Calculated properties

crystal & space group & method & formation energy [eV/atom] \\
\hline
tetragonal Mg4CoFe10O20 & I41/a, No. 88 & HSE06 hybrid DFT & -1.98 \\
Li7V5S12 & P-1 & r2SCAN meta-GGA & -1.31 \\
tetragonal TaSe & I4/mmm, No. 139 & r2SCAN+rVV10 & -0.44 \\
triclinic Cu2P2O7 & P-1, No. 2 & r2SCAN+rVV10 & -1.82 \\
ZnFeO2 & P-4m2 & r2SCAN+U & -1.53 \\
Hf2NbFe & P4/nmm & r2SCAN meta-GGA & 0.02 \\
orthorhombic HfO(C2O4) & Pnna, No. 52 & r2SCAN+rVV10 & -2.11 \\
LiZn3Ti2V2N8 & P-4 & r2SCAN meta-GGA & -0.94 \\